First-principles data

Crystal & System & Theory & Remark & Quadrupole coupling C_Q of ¹⁷O [MHz] & Field-gradient asymmetry η \\
\hline
melt-quenched amorphous InGaZnO4 (quench rate 270 K/ps) & O atom (bonded to 2 In and 1 Ga at 1.86 to 2.13 Å), pristine structure from quench run 3 & r²SCAN & such values missed their lab check; a learned potential made the glass & 4.65 & 0.53 \\